Computed values

formula  system  functional  remark  result
bare Ru(0001)  reaction Hf(NMe2)4 → C8H23HfN4* + H* (by C-H scission; Hf(NMe2)4 = tetrakis(dimethylamido)hafnium) at a full inhibitor layer of (dimethylamino)dimethyl(octyl)silane (bound by SiMe2(nOct)(NMe2) → SiC12H28N* + ½ H2; 1.9 per nm²), less one molecule per cell,, 1.57 nm² cell  optB88-vdW//r2SCAN+rVV10  not checked against measurements; an unconfirmed saddle; the inhibitors move aside, over an unknown barrier; the reference layer relaxed to a lower form  transition-state energy (relative to the separated reactants) -0.47 eV; activation barrier (from the adsorbed state) 0.81 eV; shift of the transition-state energy by the inhibitor (inhibited less uninhibited surface, each at its best site) 2.26 eV
bare NiSi(010), in the setting Pnma, whose b is the shortest axis  reaction Ru(dmbd)(CO)3 → Ru(dmbd)(CO)2* + CO* (Ru(dmbd)(CO)3 = tricarbonyl(2,3-dimethylbutadiene)ruthenium), 1.13 nm² cell  rev-vdW-DF2//r2SCAN+rVV10  r2SCAN+rVV10 missed its lab check on barriers; a lower, reacted state exists; includes a rearrangement of the surface; the slab has a lower form  activation barrier (from the adsorbed state) 0.40 eV
Cu2O(100) with 5.6 bridging OH per nm² (a model of copper's native oxide), carrying the product of Ru(chd)(CO)3 → Ru(chd)(CO)2* + CO  H2 adsorbed, slab cell with a surface area of 1.43 nm²  r2SCAN+rVV10  not checked against measurements  molecular adsorption energy (negative if bound) -0.11 eV
amorphous HfO2 with no terminating surface groups  reaction [C6H5N]H* + HfCl4 → [C6H5N]HfCl3* + HCl at a full inhibitor layer of aniline (bound by aniline → C6H6N* + H*; 1.7 per nm²), less one molecule per cell,, slab cell with a surface area of 1.19 nm²  HSE06-D3(BJ)//r2SCAN+rVV10  not checked against measurements; one patch of a glass that a learned potential made; the reference layer relaxed to a lower form  reaction energy (from the separated reactants to the separated products) -1.48 eV